DFT-r2SCAN predicts that an O atom (neighbours Ga at 1.82 Å (which has 3 O), Zn at 1.92 Å (4 O), In at 2.24 Å (6 O); 1.96 Å from the defect) at an O vacancy (charge +1; the missing O was bonded to 1 Ga and 2 Zn; nearest metals Ga at 1.5 Å, Zn at 1.8 Å, Zn at 2.1 Å, Zn at 3.4 Å and Ga at 3.6 Å) in amorphous InGaZnO4 of low density (5.24 g/cm³) (remark: a learned potential made the glass; this form is never the stable one in HSE06) has a s-orbital spin population in the atom's PAW sphere of 0.005 electrons and a l = 1 projected spin population in the atom's PAW augmentation sphere of 0.064 electrons.